| crystal | theory | remark | bond dissociation energy at 0 K [eV] |
|---|---|---|---|
| Rh(C₂H₄) + C₂H₄ dissociation channel of the isolated Rh(C₂H₄)₂ molecule | B2GP-PLYP-D3(BJ)//ωB97X-D3(BJ) | not checked against measurements | 1.55 |
| gas-phase dissociation ZnMe2(OMe2) → ZnMe2 + Me2O | r²SCAN-D4//ωB97X-D3(BJ) | not checked against measurements | 0.25 |